First-principles data

| Formula | Symmetry | System | Functional | Shortest Pt–Pt distance [angstrom] |
|---|---|---|---|---|
| Hf10Pd5Pt intermetallic | Cm, No. 8 | dopants far apart | r2SCAN meta-GGA | 5.917 |
| La6Rh10Pt2Ga3As9 | C2, No. 5 | dopant pair: middle | r2SCAN meta-GGA | 4.228 |